Ba$_3$LaRu$_2$O$_9$ [No. 194] by r²SCAN => K 116 GPa
Ag$_2$ZnSiTe$_4$ [No. 82] by r2SCAN and r2SCAN+rVV10 (remark: signs depend on the cell's orientation) => linear electrooptic coefficient r41 (ionic term) -0.34 pm/V, linear electrooptic coefficient r63 (ionic term) -0.10 pm/V, linear electrooptic coefficient r51 (ionic term) 0.25 pm/V, linear electrooptic coefficient r13 (ionic term) -0.14 pm/V